Within r²SCAN, S impurity at the Σ7 (321)[1̄11] symmetric tilt grain boundary of face-centered cubic Cu (substituting on the most open Cu site, one solute atom per 0.96 nm²) (remark: this method missed its lab check) is found to have a segregation energy ΔE_seg from a bulk Cu substitutional site (negative if bound) of -0.45 eV.